Calculated properties

wurtzite GaN [P6₃mc], vacancy–Be defect pair (V_Ga–Be_Ga), spin state with total moment 1 μB for defect charge +1 and 0 μB for defect charge 0, metastable form of the defect at charge 0 by HSE (remark: the same atoms are lower as another defect) -> mass-weighted displacement ΔQ between the charge states (+1/0) 1.63 amu^½ Å, largest displacement of an atom between the charge states (+1/0) 0.12 Å
monoclinic Ga₂O₃, Cd replacing Ga, charge +1, spin 1, on the Ga site with 6 O at a mean 2.00 Å, about Cs symmetry, nucleus: O with 2 Ga at 1.88 to 2.01 Å and 1 Cd at 2.17 Å, with the most spin, mean of 2 alike by r²SCAN on HSE06 geometries (remark: in a test radical the isotropic part was over 25% off the all-electron value) -> isotropic ¹⁷O hyperfine coupling a -24.9 MHz, axial ¹⁷O hyperfine coupling b (A∥ = a + 2b) -31.4 MHz
the gas-phase dissociation AsCl2(NiPr2) → AsCl2 + NiPr2 by r²SCAN-D4//ωB97X-D3(BJ) (remark: not checked against measurements) -> bond dissociation energy at 0 K 2.29 eV
amorphous gallium zinc oxide with an atomic Ga:Zn ratio of 5:1, Ga atom (bonded to 4 O; 3.61 Å from the defect) at an O vacancy (charge 0; the missing O was bonded to 3 Ga; nearest metals Ga at 1.4 Å, Ga at 1.6 Å, Ga at 2.6 Å, Ga at 3.3 Å and Ga at 3.3 Å) by r²SCAN (remark: not checked against measurements; a learned potential made the glass; includes a lasting rearrangement of the glass; with the core hole its sign may differ) -> initial-state Ga 1s binding-energy shift (relative to its element's mean in the defect-free film) 0.20 eV, initial-state Ga 1s binding-energy shift (relative to the same atom without the defect) -0.20 eV
Se-site-doped 2H-WSe₂ (P63/mmc) with an atomic ratio F/(Se + F) of 2.08% (6.7×10²⁰ cm⁻³), bulk vdW solid, neutral dopant array, undoped-host lattice parameters from r2SCAN+rVV10, site point group m, SOC off by TASK on r²SCAN+rVV10 geometries (remark: not checked against measurements; another form is close in energy, and other methods may prefer it) -> magnetic moment per dopant 1 μB, magnetic moment on F 0.04 μB, magnetic moment on F's neighbors 0.89 μB
wurtzite AlN, vacancy–Zn defect pair (V_N–Zn_Al), μ_tot(q = +2) = 0 μB, μ_tot(q = +1) = 1 μB by DD-r²SCAN -> mass-weighted displacement ΔQ between the charge states (+2/+1) 2.90 amu^½ Å, largest displacement of an atom between the charge states (+2/+1) 0.31 Å
amorphous In-Ga-Zn oxide (In:Ga:Zn = 1:2:1), O atom (bonded to 2 In and 2 Ga; 2.98 Å from the defect) at an O vacancy holding one H (charge -1; as H on metal; the missing O was bonded to 1 In, 1 Ga and 1 Zn; nearest metals Zn at 1.7 Å, Ga at 1.9 Å, In at 2.6 Å, Ga at 3.0 Å and Ga at 3.4 Å) by r²SCAN (remark: such values missed their lab check; a learned potential made the glass; it may ionize in a larger cell; metals trap two of the electrons, and in HSE06 such forms are almost never as stable as charge +1; the sign means little, as η is near 1) -> quadrupole coupling C_Q of ¹⁷O 2.17 MHz, field-gradient asymmetry η 0.93
H at the Σ3 (111)[1-10] symmetric tilt grain boundary (coherent twin) in fcc Al, interstitial, 2.89 solute atoms per nm² by r²SCAN + Landauer transport (remark: this method missed its lab check on pure metals' clean boundaries; the solute hardly binds there; the solute's site lies off the boundary plane; may not be converged) -> specific resistance added to the clean boundary's 0.086 fΩ m², specific resistance 0.222 fΩ m², mean electron reflection probability 23.7 %, Landauer conductance per area 1.067 ×10¹⁵ S/m²
alpha-quartz SiO₂(0001) bearing 9.7 geminal silanol groups per square nanometer, Si atom (in Cl5Si2; bonded to 3 Cl and Si) of the adsorbed product of the step O-H* + Si2Cl6 → O-Si(SiCl3)Cl2* + HCl (SiCl3 = trichlorosilyl), coverage 0.70 × 10¹⁴ cm⁻² by r²SCAN ΔSCF on r²SCAN+rVV10 geometries (remark: not checked against measurements; the product may have lower forms) -> core-level Si 2p3/2 binding-energy shift (relative to Si bonded to 3 Cl and Si in gaseous Si2Cl6) -0.56 eV, initial-state part of the Si 2p3/2 shift (relative to Si bonded to 3 Cl and Si in gaseous Si2Cl6) 0.02 eV, final-state (screening) part of the Si 2p3/2 shift (relative to Si bonded to 3 Cl and Si in gaseous Si2Cl6) -0.58 eV
wurtzite ZnO [P6₃mc], Pd replacing Zn, charge +1, spin 3/2, about C3v symmetry, nucleus: Pd with 4 O at 2.03 to 2.06 Å, part of the defect and with the most spin by r²SCAN on HSE06 geometries -> net spin on the atom (in its Voronoi cell) 1.599 electrons
Ga_Si near the SiO₂/Al₀.₂₅Ga₀.₇₅N heterointerface on the polar faces, SiO₂/Al₀.₂₅Ga₀.₇₅N interface #2 (N-polar, (000-1)), 1.2 Å on the amorphous SiO₂ side, bonded to 1N+3O by HSE (remark: one site in one model; a metastable level; includes a wider rearrangement of the stack; involves a charge at which the stack's own anions bond to each other; this method missed its lab check; includes rebonding) -> mass-weighted displacement ΔQ between the charge states (+1/0) 14.7 amu^½ Å
the gas-phase ion-pair formation e⁻ + LaCl2(OSiMe3) → LaCl2⁺ + OSiMe3⁻ + e⁻ by r²SCAN-D4//ωB97X-D3(BJ) (remark: not checked against measurements) -> thermochemical threshold energy at 0 K 8.67 eV